Computed values

At the DFT-HSE06 level, the (010) surface of Ba3WO6 in C2/m (6.1 Å film) shows a conduction band minimum below the vacuum level of 1.54 eV.
According to DFT-PBEsol, a (11-20)-oriented slab of Ba-Au-Cu compound Ba2AuCu (thickness ≈ 9 Å) has a cell length a of 7.878 Å, a lattice parameter b of 8.465 Å, a mean distance to the closest neighbouring atom of 2.897 Å and a thickness excluding van der Waals radii of 6.755 Å.
At the CAM-B3LYP+SOC level, zinc metasilicate in Ibam shows a calculated largest spacing between adjacent energy levels near the Fermi level of 8.490 eV and a calculated E_gap (HOMO-LUMO) of 8.490 eV.
According to DFT-PBEsol, the (100) surface plane of RbICl in P-1 (13.7 Å slab) has an E_vac − E_VBM of 5.30 eV.
According to r²SCAN+rVV10, Mn substituting for Ti in L12 TiPd3 in Pm-3m (1 in 8) has a near-Fermi-level density of states (DOS, window half-width ≈ 0.4 eV) of 0.279 states/eV per atom, a spin polarisation near the Fermi level of 1.52 %, a total magnetic moment per cell of 4.678 μ_B and a largest on-site spin moment of 4.364 μ_B.
At the DFT-PBEsol level, the (110) surface plane of Ag-Al compound Ag3Al5 in P4/mmm (8.1 Å slab) shows a surface formation energy of 1.12 J m-2.
At the DFT-r2SCAN level, S substituting for N (site 7 of 7) in Zr4V3N7 in R3m (14.3% S) shows a lattice parameter c of 55.26 Å and an average bond length at the dopant site (6 nearest neighbors) of 2.661 Å.
According to rev-vdW-DF2, Si3C in Cmcm has a near-Fermi-level density of states (DOS, window half-width ≈ 0.2 eV) of 0.101 states/eV per atom.
According to DFT-r2SCAN, a neutral Pd vacancy (V_Pd) in Ba2Pd6BAs in C2/m (supercell of 30 atoms) has a near-Fermi-level density of states (DOS, window half-width ≈ 0.4 eV) of 0.461 states/eV per atom.
According to DFT (LDA), a Sb dopant on a S site (Sb_S) (site 1 of 2) in tin monosulfide in P4/m (site fraction 1/16) has a substitutional energy of 1.48 eV.
At the DFT (LDA) level, the (11-20) surface of YAlCO in R-3m (3.4 Å film) shows a conduction band minimum below the vacuum level of 2.51 eV.
At the LDA+U level, an isolated sheet of CoC4N2H4Cl2 shows a largest on-site spin moment of 2.603 μ_B.
At the SevenNet-l3i5 (machine-learned potential) level, a neutral Rh vacancy (V_Rh) in Ca-Ir-Rh compound Ca2IrRh3 in R-3m (pure-element reservoirs, 24-atom supercell) shows a defect formation enthalpy ΔHf of 1.52 eV.
At the DFT-r2SCAN level, a neutral O vacancy (V_O) in ScMnAsO in P4/nmm (pure-element reservoirs, 32-atom supercell) shows a defect formation enthalpy ΔHf of 5.58 eV.
At the DFT-PBEsol level, the magnesium rhodium germanide Mg2Rh3Ge2 in R-3m shows a bulk modulus of 127 GPa.
According to HISS, Li substituting for Ga (site 2 of 2) in SrPd2Ga in C2/m (1 in 9) has a near-Fermi-level density of states (DOS, window half-width ≈ 0.4 eV) of 0.317 states/eV per atom.